Simulation summary

formula & symmetry & system & theory & remark & result \\
\hline
silicon carbodiimide nitride & Aea2 & interstitial fluorine (F$_\text{i}$) & r²SCAN & the guest may have taken a host atom's site & nearest-neighbour F–Si distance, charge state 0 1.59 Å \\
GeSi$_3$ & P$\bar{4}$m2 & interstitial fluorine (F$_\text{i}$), ordered phase of the alloy & r²SCAN & - & nearest-neighbour F–Si distance, charge state +1 1.77 Å \\
zinc-blende GeSi & F-43m & F on Ge's site & r²SCAN & - & nearest-neighbour F–Si distance, charge state +1 1.66 Å; fluorine displacement from the lattice site in the +1 charge state 0.90 Å; nearest-neighbour F–Si distance, charge state 0 1.66 Å; fluorine displacement from the lattice site in the 0 charge state 1.00 Å; nearest-neighbour F–Si distance, charge state -1 1.67 Å; fluorine displacement from the lattice site in the -1 charge state 1.26 Å \\
hafnon (hafnium silicate) & - & interstitial fluorine (F$_\text{i}$) & DD-RSH-CAM & - & nearest-neighbour F–Si distance, charge state +2 1.61 Å; nearest-neighbour F–Si distance, charge state +1 1.60 Å; nearest-neighbour F–Si distance, charge state -1 1.82 Å \\